Simulation summary

We ran DFT-r2SCAN on Sr2Pt7Ga12 in P-6 and found that its density is 10.74 g/cc, its energy relative to competing phases is 20 meV atom⁻¹, its cohesive energy per atom is 4.43 eV atom⁻¹ and its DOS at EF is 0.27 per eV per atom.